## ZrWN2 in P-6, -3% biaxial strain in the (0001) plane
DFT (r2SCAN) results
remark: doubtful
energy relative to the unstrained structure: 42.66 meV atom⁻¹

## MgCdSn4O6 in Pm, +2% biaxial strain in the (001) plane, other dimensions held
DFT (r2SCAN) results
calculated VBM–CBM gap: 0.65 eV

## SnInO3 in P-31m, #162
DFT (PBEsol) results
Debye characteristic temperature from elastic data: 296.8 K

## InAsO4 in C2221
SevenNet-l3i5+D3(BJ) (machine-learned potential) results
remark: without LO-TO splitting
top zone-centre optical mode: 851 cm^-1

## PbAuAs in P2_13, #198
hybrid DFT (HSE06) results
calculated VBM–CBM gap: 0.00 eV

## AuZrSb in Pnma, #62
MS-B86bl results
remark: doubtful: it includes the strain energy of another functional's geometry
enthalpy of formation: -0.54 eV per atom

## SrAt2 in P-3m1, #164, at the lattice parameters of CaAt2
DD-RSH-CAM results
calculated VBM–CBM gap: 4.72 eV

## Sn7Te in Fm-3m, #225
DFT (PBEsol) results
volume per atom: 26.9 Å^3/atom

## CuLaMgAsP in Cm, #8
DFT (r2SCAN) results
volume per atom: 21.4 Å^3/atom

## Au2Sr4O in P2_1/m, #11
DFT (r2SCAN) results
average Sr-site bond length (first coordination sphere): 2.353 Å

## MnCr3Ga4 in P4/mmm
PET-OMat-S (machine-learned potential) results
remark: without LO-TO splitting
top zone-centre optical mode: 237 cm^-1

## Ti2InYO7 in Imma, #74
hybrid DFT (HSE06) results
electron band mass: 0.42 m_0

## C16H22Br6F2P2Sn in P-1, #2
rVV10 results
bulk modulus B0: 10 GPa

## ZrBaN2 in P4/nmm, #129, +3% axial strain along [001] at fixed cross-section
PET-OMAD-S (machine-learned potential) results
energy relative to the unstrained structure: 5.786 meV atom⁻¹
σ_uniaxial (tensile > 0): 3.326 GPa

## SiTe in Cmc2_1, #36
GLLB-SC results
electron band mass: 0.24 m_0

## SnMgB4 in P6/mmm, #191
DFT (r2SCAN) results
density: 4.596 g/cm3
mean NN distance: 2.094 Å
lattice parameter a: 3.093 Å
c-axis lattice parameter: 8.123 Å
average of the 12 shortest interatomic distances from the Sn site: 2.943 Å